Calculated properties

At the DFT-LDA level, rhombohedral TiSn2Te6 [R-3] (remark: doubtful: it includes the strain energy of another functional's geometry) shows a formation enthalpy of -0.26 eV/atom.
At the SCAN+rVV10 level, monoclinic ordered Mo0.75W0.25O3 [Cm] shows a strong optical absorption onset E_onset at 10 μm⁻¹ of 3.295 eV, a R at 589 nm of 20.60 %, a n(589 nm) of 2.662, an imaginary part of the refractive index at 589 nm of 0.001, a n(193 nm) of 1.698 and an imaginary part of the refractive index at 193 nm of 1.348.
At the DFT-LDA level, orthorhombic Ba3Ga2Ge2 [Immm] shows an electronic density of states near the Fermi level (within about 0.2 eV) of 0.370 states/eV per atom.
At the r2SCAN+D3(BJ) level, tetragonal ordered Al2BiSe0.5S0.5 [I-4m2] shows a formation enthalpy of -0.17 eV/atom.
According to vdW-DF-C09, 18R-SnSe2 has a computed lowest direct bandgap of 0.932 eV. Measurements on SnSe2 (phase not stated) find a smallest direct gap of 1.97 eV (single crystal, 77 K, allowed direct transitions, n-type, optical absorption).
According to r2SCAN meta-GGA, tetragonal TaMnAl2 [P4/mmm] (remark: doubtful: it relaxed to a cell whose proportions differ from the given one's by over 8%; without LO-TO splitting) has a maximum zone-center phonon frequency (no LO-TO splitting) of 307 cm⁻¹.
According to DFT (PBEsol), cubic MnHg3Se4 [P-43m] has a formation enthalpy of -0.21 eV/atom.
At the TASK level, tetragonal TaCoSi [P-42m] shows an electronic density of states near the Fermi level (within about 0.4 eV) of 0.282 states/eV per atom.
According to HISS+SOC, rhombohedral CAtN [R3m] (at the lattice parameters of CIN) has a computed bandgap of 4.54 eV.
At the r2SCAN+rVV10 level, monoclinic Sn3O4 [P21/c] shows a V/N of 16.1 Å3/atom.
According to DFT (PBEsol), monoclinic ordered Ti0.5Zr0.5N [C2/m] ([010] axis strained uniaxially by +1.6%) has a V/N of 10.7 Å3/atom.
According to HSE06 hybrid DFT, monoclinic Sr2Ti3O8 [C2/m] has a computed bandgap of 4.46 eV.
According to r2SCAN meta-GGA, monoclinic Zr2W3Ni [C2] (8 GPa) has a V/N of 16.5 Å3/atom.
According to EAM (force field), tetragonal FePt3Pd12 [P4/mmm] has a lowest zone-centre optic mode frequency (negative when imaginary) of 50.09 cm⁻¹.
At the SevenNet-l3i5 (machine-learned potential) level, tetragonal FeNi4Zn3 [P4/mmm] shows a V/N of 11.9 Å3/atom.
At the r2SCAN meta-GGA level, monoclinic NiTaNb2W4 [C2/m] ((001) biaxial strain, ε = -1%) shows an electronic density of states near the Fermi level (within about 0.2 eV) of 0.765 states/eV per atom, a strain energy of 4.102 meV/atom and a ⟨σ∥⟩ (tension positive) of -4.006 GPa.
At the HSE06+D3 level, tetragonal XeF2 [I4/mmm] ([001] axis strained uniaxially by -1.5%) shows a computed lowest direct bandgap of 4.848 eV and a mh* (harmonic average over directions) of 1.761 m_e.
According to r2SCAN meta-GGA, monoclinic Pt2AgS4 [P2/m] has a formation enthalpy of -0.41 eV/atom.
At the HSE06 hybrid DFT level, 2H delafossite CuAlO2 shows a computed bandgap of 3.48 eV.
According to rMGGAC, triclinic C44H34N2Se6 [P-1] has a computed bandgap of 0.00 eV.
According to r2SCAN meta-GGA, monoclinic Ca2NbO3 [C2/m] (remark: doubtful: a missing or small moment may come from starting with too little spin, or none) has a formation enthalpy of -2.59 eV/atom.
At the OFR2 level, CH4N2Se [Pnma] (on the lattice of CH4N2S) (remark: doubtful) shows a mh* (harmonic average over directions) of 1.097 m_e.
According to r2SCAN meta-GGA, tetragonal Cu4Zn5 [I4/mmm] ((001) biaxial strain, ε = +1%) has a unit-cell edge length a of 8.229 Å, a unit-cell edge length c of 3.385 Å, a volumetric mass density of 8.419 g/cm3, a mean nearest-neighbour (NN) spacing of 2.550 Å, a smallest first-neighbour distance of zinc of 2.547 Å and a largest Zn–ligand distance in the first coordination shell of 2.849 Å.
According to evGW0@r2SCAN, kyanite (Al2SiO5) [P-1] has a computed bandgap of 9.10 eV. Measurements on it find a band gap of 9.4 eV (kyanite, 300 K, normal-incidence specular reflectance).